Calculated properties

| compound | space group | theory | C$_{abs}$/V of a small sphere in water (400–700 nm) [μm²/μm³] | C$_{abs}$/V of a small sphere in water (700–1350 nm) [μm²/μm³] |
|---|---|---|---|---|
| AgGa$_7$Al$_3$ | P3m1, no. 156 | DFT-r2SCAN | 4.7 | 1.4 |
| Y$_2$Ni$_4$Ga$_3$ | Cmce, no. 64 | DFT-r2SCAN | 19 | 5.3 |
| Rh$_3$Ir$_4$Pt$_2$ | C2/m, no. 12 | DFT-r2SCAN | 7.0 | 1.6 |
| V6AlSb | Pm-3 | DFT-r2SCAN | 11 | 3.9 |
| BaMg$_2$ZnSi | I4mm, no. 107 | DFT-r2SCAN | 17 | 5.0 |
| LaY$_2$ScAs$_4$ | P2/m, no. 10 | r2SCAN+rVV10 | 12 | 4.3 |
| V2W3Mo4 | P-3m1 | DFT-r2SCAN | 10 | 4.0 |
| ScHf$_6$Zr | Amm2, no. 38 | DFT-r2SCAN | 12 | 4.8 |
| alpha-Ta$_5$Si$_3$ | I4/mcm, no. 140 | DFT-r2SCAN | 15 | 5.2 |
| V$_5$WMo$_2$ | Pbam, no. 55 | DFT-r2SCAN | 9.4 | 3.0 |
| Y4GaTeS2 | P2/m | DFT-r2SCAN | 24 | 9.7 |
| ScMg$_2$Au$_2$ | Pmmn, no. 59 | DFT-r2SCAN | 24 | 5.1 |
| MgXe$_2$ | P4/nmm, no. 129 | r2SCAN+rVV10 | 35 | 15 |
| BaRuIn$_4$ | Pmma, no. 51 | DFT-r2SCAN | 16 | 5.3 |
| Mg$_3$Ga$_5$ | Cmcm, no. 63 | DFT-r2SCAN | 6.5 | 3.0 |
| Ti$_4$GaPN$_2$ | P$\bar{6}$m2, no. 187 | DFT-r2SCAN | 14 | 5.1 |
| FeB-type HfSi | - | DFT-r2SCAN | 14 | 4.7 |
| Ca$_2$Ni$_3$RhGe$_4$ | P$\bar{4}$m2, no. 115 | DFT-r2SCAN | 25 | 4.7 |
| LaPdPtAl | R3m | DFT-r2SCAN | 20 | 6.0 |
| NiCuGaAl | F-43m | DFT-r2SCAN | 13 | 8.2 |
| Pd$_9$AgBi$_2$ | P4/mmm, no. 123 | DFT-r2SCAN | 14 | 3.0 |
| Ba2Sr3In4 | P-3m1 | DFT-r2SCAN | 31 | 6.7 |
| ScPd$_3$Ga$_2$ | P$\bar{3}$m1, no. 164 | DFT-r2SCAN | 22 | 6.8 |
| Mg$_5$Ga$_2$Bi | I4/mcm, no. 140 | DFT-r2SCAN | 11 | 4.5 |